DFT-PBEsol run on α-cristobalite SiO2(101) with 4.9 single silanols per nm², band of the O-H stretch of hydrogen-bonded OH bonded to Si (the higher in wavenumber of 2 such; one mode per cell) at the reacting site after the step O-HfCl3* + HCOOH → O-HfCl2(O2CH)* + HCl (earlier: HfCl4 binds at O-H and loses Cl as HCl), 1.6 nm² cell (remark: another conformer than in r2SCAN+rVV10; the product may have lower forms) finished: mean length of the bonds involved in the stretch = 0.984 angstrom